First-principles data

Within PBE, LuGaO3 (P63/mmc) (-2.4% biaxial strain in the (11-20) plane) is found to have a strain perpendicular to the (11$\bar{2}$0) plane of 2.569 %. Sn (P63/mmc) (-0.8% biaxial strain in the (11-20) plane) was studied in PBEsol, where its strain perpendicular to the (11$\bar{2}$0) plane equals 0.578 %. Within PBE, GaSe (P63/mmc) (+3% biaxial strain in the (11-20) plane) is found to have a strain perpendicular to the (11$\bar{2}$0) plane of -1.731 %. ZnLiC$_{12}$ (P6/mmm, no. 191) (+1.6% biaxial strain in the (11-20) plane) was studied in PBE, where its strain perpendicular to the (11$\bar{2}$0) plane equals -0.251 %. Nb$_{5}$VN$_{6}$ (P$\bar{6}$m2, no. 187) (-2% biaxial strain in the (11-20) plane) was studied in PBE, where its strain perpendicular to the (11$\bar{2}$0) plane equals 1.321 %. Within r2SCAN, Co$_{7}$Mo$_{3}$Ti$_{3}$ (R3m, no. 160) (+0.75% biaxial strain in the (11-20) plane) is found to have a strain perpendicular to the (11$\bar{2}$0) plane of -0.535 %. Within PBE, wurtzite GaN (P63mc) (+1.5% biaxial strain in the (11-20) plane) is found to have a strain perpendicular to the (11$\bar{2}$0) plane of -0.846 %. 18H-SiC (P3m1, no. 156) (-1% biaxial strain in the (11-20) plane) was studied in PBEsol, where its strain perpendicular to the (11$\bar{2}$0) plane equals 0.370 %.